Computed values

* SrNiIn4 in Cmcm, no. 63, r2SCAN structure, axes a < c < b: PBEsol + Boltzmann transport with a constant mean free path (remark: the same calculation in r2SCAN missed its lab check) nH(295 K) from the magnitude of the mean Hall coefficient 16.8 ×10²² cm⁻³, Hall mobility μH at 295 K per nanometer of mean free path 0.230 cm2/V·s
* bulk Ga2O3 in C2/m, etch reaction 1/2 Ga2O3(s) + 3 HCl(g) + 2 NH3(g) → GaCl3(NH3)2(g) + 1.5 H2O(g): RPBE//r²SCAN+rVV10 (remark: only r2SCAN+rVV10 has a lab check's verdict) overall reaction energy per atom removed -2.42 eV
* W at the Σ9 (114)[1-10] symmetric tilt grain boundary in fcc Rh, one solute atom per 1.23 nm²: DFT-r2SCAN (remark: only its sign was checked against measurements; the host has moments that may be an artifact; the fracture surfaces are metastable) Δ(2γ_int) per solute atom in the Rice-Wang model, solute at its most stable site on either fracture surface (negative = embrittling) -0.33 eV, areal change in separation energy caused by the solute, for the most favorable site on either fracture surface -0.04 J/m^2
* ScAl7N8 in Cm, no. 8, Ru_Sc defect, an ordered alloy, with the pure elements as reservoirs: DFT-HSE06 (remark: a hybrid suits this metal reservoir poorly; not checked against measurements) formation energy for EF in the middle of the band gap 5.84 eV, most stable charge state with the Fermi level at midgap 1 e, formation energy at the VBM for charge state +3 1.73 eV, formation energy at the VBM for charge state +2 2.02 eV, formation energy at the VBM for charge state +1 3.15 eV, formation energy at the VBM for charge state 0 6.24 eV
* encounter complex for gas-phase conversion of WOCl4 and Al(C2H5)3 into WO(C2H5)Cl3 and Al(C2H5)2Cl by ligand exchange, singlet: ωB97X-D3(BJ) Al–Cl distance (bond formed in the reaction) 2.31 Å, MBO of the Al–Cl bond that forms in the reaction 0.51
* gas-phase reaction Al(CH3)3 + Si(OH)(CH3)(OSiH3)2 → Al(OSi(CH3)(OSiH3)2)(CH3)2 + CH4, second reactant: a molecular model of a silanol beside a methyl; surface modeled: a low-k organosilicate: ωB97X-D3(BJ) r_H–C (new bond in product 2) 1.10 Å, MBO of the newly formed H–C bond in product 2 1.00
* Mo(110), with half a layer of O in threefold hollows (2×1), removal of one surface atom as Mo(g), 1.12 nm² cell: RPBE//r²SCAN+rVV10 (remark: not checked against measurements; an upper bound) removal energy at the easiest site found, with any ligands taken from the surface 6.87 eV
* reactant complex of the gas-phase ligand exchange Pt(CH3)2(cod) + AlCl3 → Pt(CH3)(cod)Cl + Al(CH3)Cl2, singlet; cod: 1,5-cyclooctadiene: r²SCAN-D4//ωB97X-D3(BJ) (remark: not checked against measurements) relative enthalpy ΔH at 298 K (isolated reactants taken as zero) -94.5 kJ/mol
* one W atom on free-standing monolayer 1H-MoS2 with two S vacancies, one in each face and as close as they can be, at 2% biaxial tension: RPBE on r²SCAN+rVV10 geometries (remark: the same calculation in r2SCAN+rVV10 missed its lab check) depth of the deepest binding site below the free-atom energy (positive if bound) 4.96 eV, penetration transition-state energy vs. free atom -2.70 eV, lowest-energy-site energy with respect to an adatom on the pristine monolayer -1.50 eV, saddle-point energy for permeation through the sheet, relative to an adatom on the pristine sheet 0.76 eV
* D022 HfGa3 in I4/mmm, (001) top surface, current in that plane and perpendicular to [100], single crystal with fully diffuse surfaces: r²SCAN + a Boltzmann size-effect model (remark: not checked against measurements; its bulk resistivity comes from a calculation that missed its lab check) square-wire resistivity at 295 K and 5 nm linewidth 45.9 uOhm cm, square-wire resistivity at 295 K and 10 nm linewidth 28.2 uOhm cm, square-wire resistivity at 295 K and 20 nm linewidth 19.2 uOhm cm
* interstitial H in a stack of amorphous Al2O3 between Mo(110) electrodes with 6.2 more O per nm², 3.3 Å inside the electrode from interface 1, 8.9×10¹³ per cm²: DFT-r2SCAN (remark: one site in one model; not checked against measurements) E_form (EF = electrode Fermi level, μ referenced to molecular H2) 0.42 eV
* gaseous BiH2, name: bismuth dihydride: ωB97M-V without VV10//ωB97X-D3(BJ) electric dipole moment 0.92 D
* the intermediate in the aqueous cleavage of the Si-N bond of Si(OH)3-NH2 (a cluster model of silicon nitride) by two HF, 3 further explicit waters, etchant at 1 mol/L, its parts already together, associative path; at this point: adduct: B3LYP-D4/C-PCM distance between the central Si and the leaving N 1.938 Å, interatomic distance between Si and F in the new bond 1.709 Å, angle subtended at the central atom by the added group and the leaving group 180 degrees
* 4H-carborundum in P6_3mc, no. 186, Ge_C defect, 4H polytype, hexagonal (h) C site, neutral, averaged over directions: r²SCAN + T-matrix and Boltzmann transport (remark: this method missed its lab check) defect concentration nd that lowers κL by 10% at room temperature 2.6e+18 cm^-3, defect concentration nd that lowers κL by 50% at room temperature 6.1e+19 cm^-3
* vacuum-separated Hf0.5Zr0.5O2 (111) slab containing 5 cation layers and constructed from the monoclinic structure (space group P21/c), Hf and Zr in alternate planes, at -3% biaxial strain, bare: r²SCAN on r²SCAN+rVV10 geometries (remark: not checked against measurements) surface energy (mean of both faces, relative to the equally strained crystal) 1.3 J/m^2, total energy referenced to the zero-strain bulk monoclinic phase (space group P21/c) 453.1 meV per cation, relative energy of the identically strained bulk counterpart (unstrained monoclinic P21/c bulk taken as zero) 82.5 meV per cation, unsigned vacuum potential jump ΔV_vac between opposite faces 0.04 eV
* freestanding (100)-oriented antipolar Pbca HfO2 thin film with a thickness of 6 cation layers, indexed on a 10.0 × 5.2 × 5.0 Å cell, with 1 H2O taken up on each face per 26 Å² cell: r²SCAN+rVV10 (remark: not checked against measurements) vertical distance from cation layer 1 to cation layer 2, counted from the surface and averaged over the upper and lower faces 2.291 Å, vertical distance from cation layer 2 to cation layer 3, counted from the surface and averaged over the upper and lower faces 2.690 Å, vertical distance from cation layer 3 to cation layer 4, counted from the surface and averaged over the upper and lower faces 2.297 Å
* a-InGaZnO4, In atom (bonded to 5 O at 2.07 to 2.24 Å), defect-free, quenched sample 3: HSE06 on r²SCAN geometries (remark: such values missed their lab check, which had only other elements; a learned potential made the glass) nuclear quadrupole interaction constant C_Q(¹¹⁵In) 295 MHz
* elemental silicon-I, (O_i–Al_Si) defect complex, charge 0, spin 1/2, about Cs symmetry, nucleus: Si with 4 Si at 2.35 to 2.36 Å, 5.74 Å from the atom with the most spin: PBEsol on HSE06 geometries (remark: this charge is never the stable one; probably depends on the cell's size; sensitive to the k-mesh) Voronoi spin population of the atom 0.012 electrons
* the reaction HCl* → Cl* + H* on Si-terminated TaSi2(10-12): harmonic transition-state theory on optB88-vdW//rev-vdW-DF2 (remark: the same calculation in rev-vdW-DF2 missed its lab check on barriers) log10 of the forward rate constant in s⁻¹ at 200 °C 10.8, log10 of the forward rate constant in s⁻¹ at 300 °C 10.9, log10 of the forward rate constant in s⁻¹ at 400 °C 11.0, lg(k_rev/s⁻¹) at 300 °C, site-normalised, unit coverages 0.3, log10 of the reactive sticking coefficient at 300 °C -0.9
* reaction PtSi(s) + Pt(CH2CHCH2)2(g) → Pt2Si(s) + 7/2 C(s) + 5/2 CH4(g): rev-vdW-DF2 (remark: this method missed its lab check, putting depositions too far uphill) reaction energy (electronic) -4.88 eV, ΔG at 200 °C with each gas at 1 bar -5.68 eV, ΔG at 300 °C with each gas at 1 bar -5.83 eV, ΔG at 400 °C with each gas at 1 bar -5.97 eV
* bare (111) face of Pt, one impact of a neutral 6.8 eV Xe atom, incident at 45° from the normal, on a line that passes 1.69 Å from Pt at the top and 0.41 Å from Pt at the top, slab at 0 K, depths below the host's highest atom, negative above it: r²SCAN molecular dynamics (remark: one trajectory, not a mean) nearest-neighbor distance dNN of the projectile at 109.1 fs 2.22 Å, nearest-neighbor distance dNN of the projectile at 135.6 fs 2.64 Å, nearest-neighbor distance dNN of the projectile at 187.1 fs 2.66 Å, nearest-neighbor distance dNN of the projectile at 236.4 fs 3.40 Å, nearest-neighbor distance dNN of the projectile at 285.7 fs 3.92 Å, nearest-neighbor distance dNN of the projectile at 335.2 fs 4.47 Å
* rutile TiO2 with 2 Ta for Ti and 2 N for O in 8 formula units, lowest arrangement found, stress-free, space group P1: r²SCAN+rVV10 (remark: not checked against measurements) ECoN(Ti) 5.8, maximum deviation of titanium from its ideal crystallographic position 0.13 Å, maximum deviation of nitrogen from its ideal crystallographic position 0.04 Å, maximum deviation of oxygen from its ideal crystallographic position 0.07 Å
* acetic acid adsorbed on Ru(0001), with a full layer of H in fcc hollows, coverage 0.99 per nm², intact: r²SCAN+rVV10 (remark: not checked against measurements) E_ads (negative for stable adsorption) -0.38 eV
* gaseous ScEtCl2, name: dichloro(ethyl)scandium: ωB97M-V without VV10//ωB97X-D3(BJ) electric dipole moment 2.96 D
* amorphous indium zinc oxide (5:1 In:Zn) with one O replaced by N, at an O site originally bonded to Zn at 1.87 Å, Zn at 1.91 Å, In at 2.03 Å, Fermi level at the conduction band minimum, against ½N2 and ½O2: DD-PBE0 (remark: a learned potential made the glass; not checked against measurements, and a related check on crystals missed; one site in one model) E^f (q = +1) 4.97 eV, E^f (q = -1) 4.32 eV
* amorphous In-Ga-Zn-O (In:Ga:Zn = 3:1:2), O atom (bonded to 2 In, 1 Ga and 1 Zn; 3.37 Å from the defect) at an O vacancy holding one H (charge +1; as H on metal; the missing O was bonded to 4 In; nearest metals In at 2.1 Å, In at 2.3 Å, In at 2.3 Å, In at 2.5 Å and Ga at 3.5 Å): DFT-r2SCAN (remark: not checked against measurements; a learned potential made the glass; without the cell's charged background, about 0.2 eV higher per unit of positive charge; with the core hole its sign may differ) initial-state O 1s core-level binding energy shift relative to the O average in the defect-free film 0.80 eV, initial-state chemical shift of the O 1s XPS binding energy from the same atom's defect-free value 0.13 eV
* the aqueous cleavage of the Ge-Si bond of GeH2(SiH3)-SiH3 (a cluster model of SiGe) by HF with acetic acid, 3 further explicit waters, etchant at 1 mol/L, its parts already together, direct path with no adduct: r²SCAN-D4/SMD//B3LYP-D4 (remark: this method missed its lab check; ωB97M-V's barriers for Ge and SiGe are far above those from measured etch rates) activation free energy at 25 °C (largest rise from the reactants or any earlier minimum) 161.4 kJ/mol, log10 of the Eyring rate constant per bond (s⁻¹) at 25 °C and 1 M preassociated etchant -15.5
* lone Ir adatom on an W-doped Ir(111) surface (1/4 of top-layer sites substituted): DFT-PBEsol (remark: the same calculation in r2SCAN+rVV10 missed its lab check on metal adatoms; the added element's arrangement is assumed) E_ads (vs. isolated atom, negative = bound) -6.911 eV
* near-interfacial V_O defect with one S atom added, a-SiO2 on a-InGaZnO4, model #2, 0.5 Å into the amorphous InGaZnO4 from interface 1: HISS (remark: one site in one model; includes a wider rearrangement of the stack; an unsure charge correction; the same calculation in HSE06 missed its lab check) +3/+2 CTL referenced to the VBM of amorphous InGaZnO4 1.40 eV
* gas-phase electron-impact dissociative ionization AlH(CF3) + e⁻ → H⁺ + Al(CF3) + 2e⁻: r²SCAN-D4//ωB97X-D3(BJ) (remark: not checked against measurements) reaction threshold energy from thermochemistry at 0 K 15.73 eV
* amorphous In-Ga-Zn oxide (In:Ga:Zn = 1:3:6), Zn atom (bonded to 4 O at 2.01 to 2.05 Å), defect-free, quenched sample 2: HSE06 on r²SCAN geometries (remark: such values missed their lab check; a learned potential made the glass; the sign means little, as η is near 1) ⁶⁷Zn quadrupolar coupling constant C_Q -15.6 MHz
* Al(111) with 0.9 F per nm² on its terrace, etch step *AlF + *F → AlF2(g) (the Al is an adatom, and takes F from the terrace), 1.10 nm² cell: RPBE//r²SCAN+rVV10 (remark: not checked against measurements; the initial surface has a lower form) ΔEr for forming the adsorbed products, before they desorb -0.67 eV